Calculated properties

With r2SCAN, we obtain for the S4Ti3 (11-20) surface (#176) (top layer a half layer of S, then Ti) an E_vac − E_F of 4.51 eV. With r2SCAN with HSE06 band edges, we obtain for the point defect La_{i} in t-LaO4V (remark: further charges may be stable) a 0–0 transition energy for hole capture starting from charge state +2 of 3.02 eV, a relaxation energy for hole capture in charge state +2 of 1.15 eV, a ⟨ħω⟩ (h⁺ capture, initial q = +2) of 74 meV, a lower limit of the Huang-Rhys parameter for hole capture at q = +2 of 15.6, a classical barrier ΔE_b for non-radiative hole capture in the +2 charge state of 0.76 eV and a PL band maximum ħω_max for radiative capture of a VBM hole in charge state +2 of 1.87 eV. With r2SCAN+U, we obtain for the Th2S3-type O3Ti2 (0 0 1) surface (#62) (top layer TiO, then O) an energy of the lowest unoccupied surface state below the CBM of 0.34 eV and a tensile surface stress τ averaged over in-plane directions of -0.2 N/m. With r2SCAN+rVV10 with HSE06 band edges, we obtain for the point defect O_{i} in GeO4Pd (#12) a zero-phonon line (ZPL) for electron capture at q = +1 of 1.97 eV, a lattice relaxation energy for electron capture by the +1 charge state of 0.77 eV, a mean phonon energy ħω for electron capture at q = +1 of 56 meV, a lower-bound estimate of the Huang–Rhys parameter S for electron trapping in charge state +1 of 13.8, a classical electron capture barrier ΔE_b (initial charge +1) of 0.47 eV and a luminescence band maximum for radiative capture of an electron by the defect with charge +1 of 1.20 eV. With r2SCAN, we obtain for Al4GeO8 (C2/m) a computed minimum direct band gap of 4.86 eV. With HSE06, we obtain for the ordered CaZr0.25Ti0.75SiO5 (1 1 -2) surface (#2) (top layer 4 O, then 4 O and Ca4ZrTi3Si4O4, from the bulk band edges) a conduction band minimum below the vacuum level of 3.32 eV. Calculations on the point defect Pt_{i} in α-quartz O2Si with r2SCAN with HSE06 band edges (remark: further charges may be stable) yield a zero-phonon line (ZPL) for electron capture at q = +1 of 4.29 eV, a lattice relaxation energy for electron capture by the +1 charge state of 1.44 eV, a luminescence band maximum for radiative capture of an electron by the defect with charge +1 of 2.85 eV and an emission FWHM at 300 K for electron capture in charge state +1 of 0.79 eV. Calculations on the point defect V_{Hf} in CuHf2LaN4 (#63) with r2SCAN with HSE06 band edges yield a (−3/−4) level relative to the valence band maximum of 0.91 eV and a (−3/−4) level's depth below the conduction band minimum of 0.09 eV. With r2SCAN+rVV10, we obtain for the (110) surface of Al2TeS2 (I41md) (ending in S over Al, from the bulk band edges) a valence band maximum below the vacuum level of 5.73 eV. Calculations on the (10-12) surface of CaZnSi (P63/mmc) (ending in ZnSi over 2 Ca) with r2SCAN yield an E_vac − E_F of 3.80 eV. With HSE06, we obtain for the (010) surface of Ba3ScBi3 (P21/c) (ending in Bi over Ba, half a plane of Ba, half a plane of Ba and ScBi2, from the bulk band edges) a valence band maximum below the vacuum level of 3.58 eV. Calculations on an Al_{Zn}-V_{Te} pair in zinc-blende TeZn with HSE06 (remark: the host may rearrange around Al_Zn–v_Te(0); Al_Zn–v_Te can rearrange into a lower defect; v_Te can rearrange into a lower defect) yield a binding energy of the complex (energy cost of separating the pair) for neutral pair from neutral constituents of 0.77 eV. With r2SCAN, we obtain for a neutral Fe vacancy in allabogdanite (Fe2P) (Pnma) (site 4c at 0.02 0.25 0.16, Fe-rich) a ΔE_f without atomic relaxation of 1.11 eV and a net moment change of -2.4 μ_B. Calculations on the CMnN2 (10-14) surface (#166) (top layer N, then MnC) with r2SCAN yield a site-projected magnetic moment of the outermost Mn atoms of 3.80 μ_B. With HSE06, we obtain for a substitutionally disordered alloy of LuTa0.75Nb0.25O4 (#15) a computed energy band gap of 5.35 eV. Calculations on the FO7Ta3 (1 0 0) surface (#65) (top layer 2 O, then Ta3O3F) with r2SCAN yield a specific surface energy of 0.58 J/m^2. With r2SCAN+rVV10, we obtain for the Ag2SeSnTe2 (1 0 0) surface (#36) (top layer Te, then Ag) a computed band gap at the surface of 0.17 eV. With r2SCAN+rVV10, we obtain for the Cs2GeSe3 (1 1 -1) surface (#12) (top layer Cs, then Se) a tensile surface stress τ averaged over in-plane directions of 0.1 N/m. With r2SCAN, we obtain for the (201) surface of Y3ZrZn4 (P4/mmm) (ending in half a plane of Y over Zn, Y, Zn and Zr) an E_vac − E_F of 3.43 eV. Calculations on the LaNiPRhSb (0 0 1) surface (#129) (top layer a half layer of La, then Rh and, on the other side, top layer a half layer of La, then Sb) with r2SCAN yield an averaged surface energy E_surf of 1.49 J/m^2 and a mean tensile surface stress τ (in-plane average) of 0.2 N/m. Calculations on Cr on Li's site in Li2GeO3 (Cmc21) with r2SCAN with HSE06 band edges (remark: further charges may be stable) yield an unpaired electron number in the q = +3 state of 2, an unpaired electron number in the q = +2 state of 3, an unpaired electron number in the q = +1 state of 4 and an unpaired electron number in the q = -1 state of 4. With r2SCAN+rVV10, we obtain for YAsS4 (P-1) an energy above the hull (EAH) of 67 meV per atom, an E_coh per atom of 4.31 eV per atom and a theoretical density of 3.30 g/cc. Calculations on the Cs2H6Pt (1 1 0) surface (#225) (top layer 2 H, then Cs2PtH2, from the bulk band edges) with r2SCAN yield a valence band maximum below the vacuum level of 5.73 eV. Calculations on the point defect P_{Si} in Cu2HgS4Si (#31) (in the growth limit that most favours this defect) with r2SCAN with HSE06 band edges (remark: further charges may be stable) yield a formation energy with the Fermi level at midgap of 0.52 eV. With r2SCAN+rVV10 with HSE06 band edges, we obtain for the point defect S_{Bi} in Bi2SSe2 (#62) (4c lattice site at (0.01, 0.25, 0.17) in reduced coordinates) a (+1/−1) level relative to the valence band maximum of 0.54 eV and a (+1/−1) level's depth below the conduction band minimum of 1.00 eV. With r2SCAN, we obtain for the (112) surface of LaNbO4 (I41/a) (ending in O over 2 O) an energy of filled surface states above the top of the valence band of 0.34 eV and a tensile surface stress τ averaged over in-plane directions of 0.8 N/m. Calculations on Al on Mg's site in CuMg2GaSe4 (I-42m) with HSE06 (remark: further charges may be stable) yield a (+1/0) level relative to the valence band maximum of 2.18 eV and a (+1/0) level's depth below the conduction band minimum of 0.03 eV. With r2SCAN+rVV10, we obtain for a random alloy of Zn0.743Pb0.257Te (F-43m) (remark: The cell didn't keep the structure that is given, since its atoms moved up to 1.6 Å from their sites and it was strained by 7%, so its values are those of a distorted form) an average Zn–Te bond length of 2.66 Å and an average Pb–Te bond length of 3.14 Å. Calculations on the Se4Sn3 (0 0 1) surface (#12) (top layer Sn, then Se) with r2SCAN+rVV10 yield an E_vac − E_F of 4.34 eV. Calculations on the O14PtSi2Sr8 (0 0 1) surface (#5) (top layer SrO, then O) with r2SCAN yield an energy of the lowest unoccupied surface state below the CBM of 1.13 eV and a tensile surface stress τ averaged over in-plane directions of 0.1 N/m. With r2SCAN+rVV10 with HSE06 band edges, we obtain for the point defect F_{Te} in SSr3Te2 (#139) (in the growth limit that most favours this defect) (remark: further charges may be stable) a formation energy with the Fermi level at midgap of -0.05 eV. With HSE06, we obtain for the γ-CoO6V2 (1 0 0) surface (top layer 2 O, then O, 2 V and 2 O, from the bulk band edges) a conduction band minimum below the vacuum level of 6.00 eV.